DFT results

orthorhombic CuSiO₃ in Pnma, #62 | HSE06 | mean AM spin splitting at the HSE06 level 0.026 eV
orthorhombic LaCoO₃ (lanthanum cobalt oxide) in Pnma, #62 | HSE06 | mean AM spin splitting at the HSE06 level 0.022 eV
tetragonal VO (vanadium oxide) in P4₂/mmc, #131 | a test of r2SCAN+U's magnetic order (no splitting calculated) (remark: not an altermagnet) | mean AM spin splitting at the HSE06 level 0.000 eV
tetragonal Rb₂PdCr₂Te₄ (rubidium palladium chromium telluride) in P4₂/nnm, #134 | a test of r2SCAN+rVV10's magnetic order (no splitting calculated) (remark: not an altermagnet) | mean AM spin splitting at the HSE06 level 0.000 eV
tetragonal Fe₂O(PO₄) in I4₁/amd, #141 | HSE06 | mean AM spin splitting at the HSE06 level 0.344 eV
tetragonal KCuFe₂Se₄·H₂O in P4₁, #76 | a study of an altermagnet's splitting in HSE06 (with r2SCAN's k-mesh correction) (remark: from a coarse k-mesh) | mean AM spin splitting at the HSE06 level 0.083 eV
orthorhombic MgMoO₃ (magnesium molybdenum oxide) in Pnma, #62 | HSE06 | mean AM spin splitting at the HSE06 level 0.009 eV
NiTeO4 in I41md | a test of r2SCAN+U's magnetic order (no splitting calculated) (remark: not an altermagnet) | mean AM spin splitting at the HSE06 level 0.000 eV
monoclinic BiRuO₃F₂ in C2/c, #15 | HSE06 | mean AM spin splitting at the HSE06 level 0.219 eV
monoclinic TiTcO₄ (titanium technetium oxide) in P2₁/c, #14 | HSE06 | mean AM spin splitting at the HSE06 level 0.054 eV
tetragonal Ni₂MoO₅ (nickel molybdenum oxide) in I4₁/amd, #141 | HSE06 | mean AM spin splitting at the HSE06 level 0.040 eV
GdRuO3 in Pnma | HSE06 | mean AM spin splitting at the HSE06 level 0.018 eV
monoclinic Y₄MnFe₃O₁₂ (yttrium manganese iron oxide) in Pc, #7 | HSE06 | mean AM spin splitting at the HSE06 level 0.012 eV
Mo2(BO3)F3 in R32 | HSE06 | mean AM spin splitting at the HSE06 level 0.015 eV
BiVO3 in Cc | a test of r2SCAN+U's magnetic order (no splitting calculated) (remark: not an altermagnet) | mean AM spin splitting at the HSE06 level 0.000 eV
triclinic AgOF in P1̄, #2 | a test of r2SCAN's magnetic order (no splitting calculated) (remark: not an altermagnet) | mean AM spin splitting at the HSE06 level 0.000 eV
tetragonal Fe₂VO₅ (iron vanadium oxide) in P4₁22, #91 | HSE06 | mean AM spin splitting at the HSE06 level 0.259 eV
tetragonal ScOsO₄ (scandium osmium oxide) in I4₁md, #109 | HSE06 | mean AM spin splitting at the HSE06 level 0.156 eV
orthorhombic GeV₂O₅ in Fddd, #70 | HSE06 | mean AM spin splitting at the HSE06 level 0.050 eV
MnO2 in I4/m | a study of an altermagnet's splitting in HSE06 (with r2SCAN's k-mesh correction) (remark: from a coarse k-mesh) | mean AM spin splitting at the HSE06 level 0.083 eV
CoF3 in I41/a | a study of an altermagnet's splitting in HSE06 (with r2SCAN+U's k-mesh correction) (remark: from a coarse k-mesh) | mean AM spin splitting at the HSE06 level 0.054 eV
orthorhombic MgNi₂O₄ (magnesium nickel oxide) in Imma, #74 | HSE06 | mean AM spin splitting at the HSE06 level 0.071 eV
RuSiO4 in I41md | HSE06 | mean AM spin splitting at the HSE06 level 0.126 eV
Ba2Sm2Mn4O11 in P2 | a test of r2SCAN's magnetic order (no splitting calculated) | mean AM spin splitting at the HSE06 level 0.000 eV
monoclinic MnScF₆ (manganese scandium fluoride) in C2/c, #15 | a test of r2SCAN+U's magnetic order (no splitting calculated) (remark: not an altermagnet) | mean AM spin splitting at the HSE06 level 0.000 eV
rhombohedral FeCrS₃ (iron chromium sulfide) in R3c, #161 | a study of an altermagnet's splitting in HSE06 (with r2SCAN's k-mesh correction) (remark: from a coarse k-mesh) | mean AM spin splitting at the HSE06 level 0.041 eV
tetragonal Ti₂O₃ (titanium oxide) in I4₁/amd, #141 | a test of r2SCAN+U's magnetic order (no splitting calculated) (remark: not an altermagnet) | mean AM spin splitting at the HSE06 level 0.000 eV
monoclinic Ag₂BiXeF₁₁ in C2/c, #15 | a study of an altermagnet's splitting in HSE06 (with r2SCAN+rVV10's k-mesh correction) (remark: from a coarse k-mesh) | mean AM spin splitting at the HSE06 level 0.162 eV
monoclinic MnTiO₃F in Cc, #9 | a test of r2SCAN+U's magnetic order (no splitting calculated) (remark: not an altermagnet) | mean AM spin splitting at the HSE06 level 0.000 eV
orthorhombic Cu₂MoO₅ (copper molybdenum oxide) in Cmce, #64 | a test of r2SCAN+U's magnetic order (no splitting calculated) (remark: not an altermagnet) | mean AM spin splitting at the HSE06 level 0.000 eV
monoclinic Cr₂Ti₃SiO₁₀ in C2, #5 | HSE06 | mean AM spin splitting at the HSE06 level 0.146 eV
tetragonal Cu₂SiO₄ in P4₂/mcm, #132 | HSE06 | mean AM spin splitting at the HSE06 level 0.028 eV